First-principles data

Calculations on Ti on Hf's site next to interstitial N in monoclinic HfO2 in P21/c (charge +2, spin 1/2, about C1 symmetry, nucleus: O with 1 N at 1.35 Å, 1 Ti at 2.18 Å and 2 Hf at 2.30 to 2.43 Å, 1.35 Å from the atom with the most spin) with DD-PBE0 on HSE06 geometries yield an isotropic ¹⁷O hyperfine coupling a of -15.4 MHz, an axial ¹⁷O hyperfine coupling b (A∥ = a + 2b) of -25.7 MHz, a quadrupole coupling eQVzz/h of ¹⁷O of -11.1 MHz and a net spin on the atom (in its Voronoi cell) of 0.136 electrons.
Calculations on Ag on Al's site in α-Al2O3 in R-3c (charge +1, spin 1/2, about C1 symmetry, nucleus: O with 3 Al at 1.83 to 1.94 Å and 1 Ag at 2.07 Å, 2.07 Å from the atom with the most spin) with PBEsol on HSE06 geometries yield an isotropic ¹⁷O hyperfine coupling a of -47.0 MHz, an axial ¹⁷O hyperfine coupling b (A∥ = a + 2b) of -35.4 MHz, a quadrupole coupling eQVzz/h of ¹⁷O of -3.79 MHz and a net spin on the atom (in its Voronoi cell) of 0.212 electrons.